First-principles data

Task: estimate the r²SCAN result for the (111̄) surface of monoclinic Li₆O₄₈Sb₁₇Ta (No. 12).
Answer: surface energy per unit area 0.83 J/m²

Q: What does HSE give for tetragonal Ag₇Al₇Te₃₂Tl₂Zn₁₆ (No. 111)?
A: The theoretical band gap E_g is 0.89 eV.

Q: What does r2SCAN+rVV10 give for rhombohedral GeSbTe₃ (No. 160)?
A: The density is 6.37 g/cm³, the ΔE vs. competing phases is 44 meV per atom, the crystal binding energy relative to isolated atoms is 2.94 eV/atom and the DOS(E_F) is 0.52 per eV per atom.

Task: estimate the r2SCAN+rVV10 result for tetragonal BaBeTe₂ (No. 122).
Answer: bulk modulus K 39 GPa

Task: estimate the r²SCAN result for TiGaSb (P4/nmm).
Answer: V/N 19.2 Å3/atom

Task: estimate the GGA-PBEsol result for cubic N₃OZr₄ (No. 221).
Answer: density 7.47 g/cm³, ΔE vs. competing phases 70 meV per atom and DOS(E_F) 0.36 per eV per atom

Task: estimate the r2SCAN+rVV10 result for the (211) surface of tetragonal As₈In₂Mg₃Sn₃ (No. 111) (remark: perhaps lowered by a distortion).
Answer: surface energy per unit area 0.81 J/m²

Q: What does r2SCAN+rVV10 give for the (112̄) surface of monoclinic CrRb₂Se₃ (No. 12)?
A: The surface energy per unit area is 0.29 J/m².

Task: estimate the r²SCAN result for a neutral vacancy on the Y sublattice in cubic B₅Ir₂₄Y₈ (No. 221).
Answer: change in total cell magnetization due to one vacancy 0.00 Bohr magnetons

Q: What does r²SCAN give for orthorhombic B₉Ir₂Nb₆ (No. 69)?
A: The V/N is 10.7 Å3/atom.

Q: What does HSE give for orthorhombic AlIn₃O₆ (No. 33)?
A: The theoretical E_g^dir is 3.19 eV and the theoretical E_g^SOC is 3.19 eV.

Task: estimate the r²SCAN result for the (110) surface of tetragonal N₂SnSr₂Zn (No. 99) (remark: on (110), N next to Sr, H to N).
Answer: r2SCAN dissociative adsorption energy of NH₃ (adjacent fragments) -1.04 eV